Computed values

## wet-etch step in which acid hydrolysis with H₃O⁺(aq) breaks the B-O bond of B(OH)₂-OSi(OH)₃ (model cluster for borosilicate glass), extra explicit waters: 3, etchant: 1 M, mechanism: associative
ωB97M-V/C-PCM//B3LYP-D4 results
remark: this method missed its lab check; in ωB97M-V/SMD it lies below a neighboring minimum, so is no barrier from that side; probably too high, as the hydronium must stay beside the bond
Gibbs energy of the second transition state relative to the separated reactants (H transfer, 25 °C): 66.7 kJ/mol

## the aqueous cleavage of the Si-N bond of SiF-NH at a corner of the cage Si4(NH)6, whose other corners bear H (a cluster model of silicon nitride) by H3PO4, 3 further explicit waters, etchant at 1 mol/L, associative path
PBE0-D3(BJ)/SMD//B3LYP-D4 results
remark: this method missed its lab check; in ωB97M-V/SMD it lies below a neighboring minimum, so is no barrier from that side
Gibbs energy of the second transition state relative to the separated reactants (Si-N breaks, 25 °C): -27.5 kJ/mol

## aqueous cleavage of the Si-O bond of Si-OH at a corner of the cube Si8O12, whose other corners bear H (a cluster model of SiO2) by HF with H3O⁺, extra explicit H2O: 3, etchant: 1 mol/L, preassociated, mechanism: associative
ωB97M-V/SMD//B3LYP-D4 results
remark: this method missed its lab check; in ωB97M-V/SMD it lies below a neighboring minimum, so is no barrier from that side
Gibbs energy of the second transition state relative to the separated reactants (H transfer, 25 °C): 27.7 kJ/mol

## wet-chemical Si-H bond oxidation by aqueous H₂O₂ in a Si(SiH₃)₂(OH)-H cluster representing silicon, microsolvated by 3 additional H2O, c(etchant) = 1 mol/L, oxidation in multiple steps
ωB97M-V/C-PCM//B3LYP-D4 results
remark: this method missed its lab check; probably too high, as this functional overestimates saddles with a long O-O bond
Gibbs energy of the second transition state relative to the separated reactants (H-O forms, Si-H breaks, O-O breaks and 2 H transfers, 25 °C): 129.7 kJ/mol

## aqueous cleavage of the Si-Si bond of SiH2(OH)-SiH2PH2 (a cluster model of phosphorus-doped silicon) by OH⁻, extra explicit waters: 3, etchant: 1 M, mechanism: associative
r2SCAN-D4/SMD//B3LYP-D4 results
remark: this method missed its lab check; in ωB97M-V/SMD it lies below a neighboring minimum, so is no barrier from that side
Gibbs energy of the second transition state relative to the separated reactants (Si-Si breaks, 25 °C): 14.1 kJ/mol

## the aqueous cleavage of the Si-N bond of Si(NHSiH3)3-NH2 (a cluster model of silicon nitride) by water (helped by acetic acid), 3 further explicit waters, etchant at 1 mol/L, associative path
ωB97M-V/SMD//B3LYP-D4 results
remark: this method missed its lab check; in ωB97M-V/SMD it lies below a neighboring minimum, so is no barrier from that side
Gibbs energy of the second transition state relative to the separated reactants (H transfer, 25 °C): 12.5 kJ/mol
Gibbs energy of the third transition state relative to the separated reactants (Si-N breaks, 25 °C): 10.8 kJ/mol

## reaction of H₂O₂ with YCl₂(H₂O)–OY(OH)₂(H₂O) (model compound for Y₂O₃) in water that cleaves the Y–O linkage but not the reagent's O–O bond, 1 M etchant, 3 more waters treated explicitly, bond from the metal to the incoming group forms first
ωB97M-V/SMD//B3LYP-D4 results
remark: this method missed its lab check; in ωB97M-V/SMD it lies below a neighboring minimum, so is no barrier from that side; includes the metal's uptake of water; the metal may hold too few waters; forms with a further bridge, which can be much lower, were left out
Gibbs energy of the second transition state relative to the separated reactants (H transfer, 25 °C): -84.6 kJ/mol

## Ge–Si bond oxidation in Ge(SiH₃)(OH)₂-SiH₃ (SiGe cluster model) by aqueous H₂O₂, microsolvated by 6 additional H2O, c(etchant) = 1 mol/L, oxidation in multiple steps
LC-ωPBE-D3(BJ)/SMD//B3LYP-D4 results
remark: this method missed its lab check; no saddle was found, so a constrained structure stands in for it
Gibbs energy of the second transition state relative to the separated reactants (Ge-Si breaks, 25 °C): 75.5 kJ/mol

## the aqueous oxidation of the Si-Si bond of SiF3-SiH3 (a cluster model of silicon) by H2O2, 3 further explicit waters, etchant at 1 mol/L, multistep oxidation
ωB97M-V/SMD//B3LYP-D4 results
remark: this method missed its lab check; in ωB97M-V/SMD it lies below a neighboring minimum, so is no barrier from that side
Gibbs energy of the second transition state relative to the separated reactants (H transfer, 25 °C): 30.1 kJ/mol

## breaking of the Si-N bond in a cluster model of SiCN, Si(NH₂)₃-N(CH₃)SiH₃, on reaction with HF in the aqueous phase, extra explicit waters: 3, etchant: 1 M, mechanism: associative
ωB97M-V/C-PCM//B3LYP-D4 results
remark: this method missed its lab check; in ωB97M-V/SMD it lies below a neighboring minimum, so is no barrier from that side
Gibbs energy of the second transition state relative to the separated reactants (H transfer, 25 °C): 10.5 kJ/mol

## H₂PO₄⁻-mediated hydrolysis of the Si–O linkage in the SiO₂ model compound SiF₃-OSiH₃ under aqueous conditions, extra explicit waters: 3, etchant: 1 M, mechanism: associative
ωB97M-V/C-PCM//B3LYP-D4 results
remark: this method missed its lab check; in ωB97M-V/SMD it lies below a neighboring minimum, so is no barrier from that side
Gibbs energy of the second transition state relative to the separated reactants (2 H transfers, 25 °C): 3.6 kJ/mol
Gibbs energy of the third transition state relative to the separated reactants (H transfer, 25 °C): 6.6 kJ/mol

## B-F bond rupture in [B(OH)F₂-F]⁻ by H₃O⁺ attack (aqueous acid hydrolysis), 3 extra explicit H2O, [etchant] = 1 M, dissociative mechanism
ωB97M-V/C-PCM//B3LYP-D4 results
remark: this method missed its lab check; no saddle was found, so a constrained structure stands in for it
Gibbs energy of the second transition state relative to the separated reactants (B-O forms, 25 °C): 56.5 kJ/mol

## hydrolysis of the Ga–As bond in the GaAs cluster model Ga(OH)₂(H₂O)-AsH₂ by H2O in aqueous solution, neat H₂O, hydrolytic route, 3 added explicit H₂O
LC-ωPBE-D3(BJ)/SMD//B3LYP-D4 results
remark: this method missed its lab check; no saddle was found, so a constrained structure stands in for it; includes the metal's uptake of water; the metal may hold too few waters
Gibbs energy of the second transition state relative to the separated reactants (Ga-As breaks, 25 °C): 89.6 kJ/mol

## reaction of H₃O⁺(aq) with the low-k SiOCH model cluster Si(OSiH₃)(OH)₂-CH₃ that hydrolyzes the Si–C bond, 3 extra explicit H2O, [etchant] = 1 M, dissociative mechanism
PBE0-D3(BJ)/SMD//B3LYP-D4 results
remark: this method missed its lab check; no saddle was found, so a constrained structure stands in for it; in ωB97M-V/SMD it lies below a neighboring minimum, so is no barrier from that side; probably too high, as the hydronium must stay beside the bond
Gibbs energy of the second transition state relative to the separated reactants (Si-O forms and H transfer, 25 °C): 155.7 kJ/mol

## aqueous Si-Ge scission with F⁻ as the etching species (SiH(GeH₃)₂-GeH₃ cluster for SiGe), extra explicit waters: 3, etchant: 1 M, mechanism: associative
r2SCAN-D4/SMD//B3LYP-D4 results
remark: this method missed its lab check; no saddle was found, so a constrained structure stands in for it
Gibbs energy of the second transition state relative to the separated reactants (Si-Ge breaks, 25 °C): 85.4 kJ/mol

## Si(OH)₂-Si bond cleavage on model Si(100) (edge of a Si10 cage, H caps, etching species: HF, solvent: water), extra explicit waters: 3, etchant: 1 M, mechanism: associative
LC-ωPBE-D3(BJ)/SMD//B3LYP-D4 results
remark: this method missed its lab check; the vibrations don't confirm a saddle
Gibbs energy of the second transition state relative to the separated reactants (Si-Si breaks, 25 °C): 78.9 kJ/mol

## acidic Ga–As hydrolysis (cluster: Ga(OH)₂(H₂O)-AsH₂, model for: GaAs, etchant: aq. H₃O⁺), 1 further explicit water, etchant at 1 mol/L, hydrolysis
ωB97M-V/C-PCM//B3LYP-D4 results
remark: this method missed its lab check; the vibrations don't confirm a saddle; includes the metal's uptake of water; the metal may hold too few waters; with so few waters the separated reactants lie too high, so the etchant seems too reactive
Gibbs energy of the second transition state relative to the separated reactants (Ga-As breaks, 25 °C): 5.5 kJ/mol

## the aqueous cleavage of the B-O bond of [B(OH)F2-OSiH3]⁻ (a cluster model of borosilicate glass) by acid hydrolysis with H3O⁺, 3 further explicit waters, etchant at 1 mol/L, dissociative path
DLPNO-CCSD(T)/CBS//B3LYP-D4 plus ωB97M-V/SMD solvation results
remark: this method missed its lab check; no saddle was found, so a constrained structure stands in for it
Gibbs energy of the second transition state relative to the separated reactants (B-O forms, 25 °C): 49.6 kJ/mol

## H₃PO₄ attack on cyclic Si(OH)₂O(SiH₂O) (a molecular model of strained SiO₂) in aqueous solution with cleavage of the Si–O bond at Si(OH)₂-O, extra explicit waters: 3, etchant: 1 M, mechanism: associative
PBE0-D3(BJ)/SMD//B3LYP-D4 results
remark: this method missed its lab check; in ωB97M-V/SMD it lies below a neighboring minimum, so is no barrier from that side; a structure keeps a stray imaginary mode
Gibbs energy of the second transition state relative to the separated reactants (H transfer, 25 °C): 3.0 kJ/mol

## breaking of the Si-O bond in a cluster model of SiO₂, Si(OSiH₃)F₂-OSiH₃, on reaction with HF in the aqueous phase, extra explicit waters: 3, etchant: 1 M, mechanism: associative
ωB97M-V/C-PCM//B3LYP-D4 results
remark: this method missed its lab check; in ωB97M-V/SMD it lies below a neighboring minimum, so is no barrier from that side
Gibbs energy of the second transition state relative to the separated reactants (H transfer, 25 °C): 38.0 kJ/mol

## Ga–As bond oxidation in Ga(OH)₂(H₂O)-AsH₂ (GaAs cluster model) by aqueous Br₂, microsolvated by 3 additional H2O, c(etchant) = 1 mol/L, oxidation in multiple steps
r2SCAN-D4/SMD//B3LYP-D4 results
remark: this method missed its lab check; no saddle was found, so a constrained structure stands in for it; in ωB97M-V/SMD it lies below a neighboring minimum, so is no barrier from that side; includes the metal's uptake of water; the metal may hold too few waters
Gibbs energy of the second transition state relative to the separated reactants (As-Br forms, 25 °C): -146.3 kJ/mol

## HO₂⁻-mediated Ge–H bond oxidation of the SiGe model cluster GeH(SiH₃)(OH)–H in aqueous solution, microsolvated by 3 additional H2O, c(etchant) = 1 mol/L, oxidation in multiple steps
ωB97M-V/SMD//B3LYP-D4 results
remark: this method missed its lab check; probably too high, as this functional overestimates saddles with a long O-O bond
Gibbs energy of the second transition state relative to the separated reactants (H-O forms, Ge-H breaks and O-O breaks, 25 °C): 113.7 kJ/mol

## the aqueous cleavage of the Y-O bond of Y(OH)F(H2O)-OY(OH)2(H2O) (a cluster model of Y2O3) by HF, 3 further explicit waters, etchant at 1 mol/L, a path on which the metal first binds the new group
r2SCAN-D4/SMD//B3LYP-D4 results
remark: this method missed its lab check; in ωB97M-V/SMD it lies below a neighboring minimum, so is no barrier from that side; includes the metal's uptake of water; the metal may hold too few waters; forms with a further bridge, which can be much lower, were left out
Gibbs energy of the second transition state relative to the separated reactants (2 H transfers, 25 °C): -94.3 kJ/mol

## aqueous cleavage of the Si-H bond of Si(SiH3)(PH2)(OH)-H (a cluster model of silicon with phosphorus) by F⁻, extra explicit waters: 3, etchant: 1 M, mechanism: associative
PBE0-D3(BJ)/SMD//B3LYP-D4 results
remark: this method missed its lab check; no saddle was found, so a constrained structure stands in for it
Gibbs energy of the second transition state relative to the separated reactants (Si-H breaks, 25 °C): 81.7 kJ/mol